Calculated properties

Within r2SCAN, Cs2AgZn2F7 [I4/mmm] is found to have a density-of-states mass of conduction electrons of 0.62 m0, a conduction band effective density of states Nc at 300 K of 1.2e+19 per cm³, an energy separation between the two lowest conduction bands of 2.49 eV, an effective mass (holes) of 29 m0, a hole density-of-states effective mass of 42 m0 and a Nv at 300 K of 6.9e+21 per cm³.
Zn3Ti2O7 [Cmc21] was studied in r2SCAN, where its density-of-states mass of conduction electrons equals 4.7 m0, its conduction band effective density of states Nc at 300 K equals 2.5e+20 per cm³, its energy separation between the two lowest conduction bands equals 0.00 eV, its effective mass (holes) equals 3.9 m0, its hole density-of-states effective mass equals 5.1 m0 and its Nv at 300 K equals 2.9e+20 per cm³.